Computed values

HSE06 + SOC gives n-type carriers in Li₈PbO₆ (octalithium plumbate) (R3̄, No. 148) a Seebeck coefficient S at T = 300 K and doping concentration 1e+18 cm⁻³ of -448 μV K⁻¹, a Seebeck coefficient S at T = 300 K and doping concentration 1e+19 cm⁻³ of -254 μV K⁻¹, a Seebeck coefficient S at T = 300 K and doping concentration 1e+20 cm⁻³ of -94 μV K⁻¹ and a Seebeck coefficient S at T = 300 K and doping concentration 1e+21 cm⁻³ of -23 μV K⁻¹.

r²SCAN+U predicts that CoFeAlO₄ (P4₁22, No. 91) (300 K) has a κL,a of 18 W/m-K, a lattice thermal conductivity along [010] of 18 W/m-K and a lattice thermal conductivity along the c axis of 20 W/m-K.

r2SCAN gives KCuZrF₇ (Cmcm, No. 63) (remark: without LO-TO splitting) a maximum zone-center phonon frequency (no LO-TO splitting) of 623 cm⁻¹.

r2SCAN gives RhNbO₄ (P2/c, No. 13) a phonon free energy at 50 K of 72 meV/atom, a phonon free energy at 100 K of 71 meV/atom, a phonon free energy at 200 K of 65 meV/atom, a phonon free energy at 298 K of 51 meV/atom, a phonon free energy at 600 K of -26 meV/atom and a phonon free energy at 1000 K of -182 meV/atom.

HSE06 + SOC gives n-type carriers in CdCN₃H₆I₃ (Cc, No. 9) a maximum S²σ/τ at 300 K for abs(S) ≥ 100 μV/K of 2.7 ×10¹⁰ W/(m K² s), a maximum S²σ/τ at 600 K for abs(S) ≥ 100 μV/K of 7.9 ×10¹⁰ W/(m K² s) and a maximum S²σ/τ at 900 K for abs(S) ≥ 100 μV/K of 20 ×10¹⁰ W/(m K² s).

r2SCAN gives LaAlIrO₆ (P3̄1c, No. 163) (600 K) a grain-interior phonon thermal conductivity parallel to a at 100 nm grain size of 2.3 W/m-K, a lattice thermal conductivity along the b axis within a single 100 nm grain of 2.3 W/m-K and a lattice contribution to the thermal conductivity along c within one grain of size 100 nm of 1.9 W/m-K.

r2SCAN predicts that zincblende GeSi has a strongest infrared line wavenumber of 416 cm⁻¹, an IIR of the strongest band of 3.58 km/mol, an IR intensity summed over all modes of 3.58 km/mol and an ωLO,max of 416 cm⁻¹.

r2SCAN predicts that FePd₅ (P6̄2m, No. 189) has a dν/dP of the highest-wavenumber mode of 3.1 cm-1/GPa, a mode Grüneisen parameter of the highest-frequency phonon of 2.55, a lowest Grüneisen parameter among modes from 50 cm-1 upward of 2.3 and a K0 of 184 GPa.